formula	symmetry	system	functional	remark	result
NaBaIrH₆	F4̄3m	Ru_Ir defect, 1 out of 4	LDA	-	M_tot per cell 1 Bohr magnetons; largest single-site spin moment (m_max) 0.852 Bohr magnetons
La₂SnI₂	P3̄m1	freestanding sheet, 1-layer slab	r2SCAN+D3(BJ)	-	formation energy from the elements -1.53 eV/atom
KTlCl₂	P4/mmm	neutral V_Cl defect, vs. pure elements, 32 atoms/cell	SevenNet-l3i5 (machine-learned potential)	-	formation energy E_f 1.95 eV
ScIn₂N₃	Immm	neutral V_Sc defect, vs. pure elements, 30 atoms/cell	r2SCAN	-	formation energy E_f 9.27 eV
Ba₃Ag₂Sn₂(010) surface	C2/m	4.9 Å thick layer	MACE-MPA-0 (machine-learned potential)	-	surface energy σ 0.47 J/m^2
MgCd₂Hg₂Se₅	I4̄m2	-	MACE-MPA-0 (machine-learned potential)	-	VRH shear modulus G 13.57 GPa; aggregate Young's modulus Y (VRH) 36.49 GPa; C11 62.10 GPa; C12 21.36 GPa; C13 34.23 GPa; C33 48.03 GPa
AlB2-type ScB₂	-	O_B defect, 1 out of 16	PBEsol	-	average DOS within approximately ±0.4 eV of the Fermi level 0.264 states/eV per atom
TaIrSi	F4̄3m	Os_Ir defect, 1 out of 16	PBEsol	-	substitution energy E_sub 1.60 eV
Ca₂MgPt₄Al₃	P4̄m2	Zn_Mg defect, 1 out of 4	rMS-RPBEl	-	average DOS within approximately ±0.4 eV of the Fermi level 0.423 states/eV per atom
Cu₃P	P6₃cm	-	MS1	-	average DOS within approximately ±0.4 eV of the Fermi level 0.151 states/eV per atom
SnPt₄Se₁₀	P3̄m1	-	HSE06+D3(BJ)	-	C33 50.06 GPa; C44 32.58 GPa; ν_VRH 0.254
Sr₃YZn₄(110) surface	P4/mmm	5.3 Å thick layer	PBEsol	-	work function 2.79 eV
Ba₃TiSn₂O₉	P3̄m1	Pb_Sn defect, 1 out of 4	r2SCAN	-	lattice constant a 5.816 Å; c lattice constant 7.132 Å; avg. dopant–NN distance (6 neighbors) 2.151 Å; relative change in volume per atom 1.819 %
Al2B4N5P	R3	-	GW (G₀W₀@r2SCAN)	-	computed min. direct gap 2.912 eV
Zr₂ZnSi(010) surface	Amm2	7.6 Å thick layer	LDA	-	average DOS within approximately ±0.2 eV of the Fermi level 0.894 states/eV per atom
Ca3Mg5C16	Fmmm	-	HSE06	-	formation energy from the elements 0.25 eV/atom
PtPd₂Ge₄(112̄0) surface	R3̄m	3.9 Å thick layer	HSE06	-	work function 4.80 eV
MgPb2I6	C2/m	sheet, 1 layer	r2SCAN+D3(BJ)	-	cleavage energy E_cl 0.17 J/m^2
ZrReS₄	C2/m	freestanding sheet, 2 monolayers	r2SCAN+rVV10	-	cleavage energy E_cl 0.36 J/m^2
Be₂Ge₂PSbAs₂	C2	-	LDA	-	computed E_g 0.21 eV
Cu₃Al₄(112̄0) surface	R3̄m	7.0 Å thick layer	r2SCAN+D3(BJ)	-	surface energy σ 1.56 J/m^2
MgTiPd	P4/nmm	neutral Pd-on-Ti antisite, 54-atom cell	HSE03	-	average DOS within approximately ±0.4 eV of the Fermi level 0.446 states/eV per atom
CrN	I4/m	-	r2SCAN	-	average DOS within approximately ±0.4 eV of the Fermi level 0.692 states/eV per atom
La₆Rh₁₀Pt₂Ga₃As₉	C2	intermediate pair	PBEsol	doubtful: the cells may differ in a second way, such as a distortion that only some of them made, so their differences needn't come from the stated change	pair binding energy (negative = bound) -0.094 eV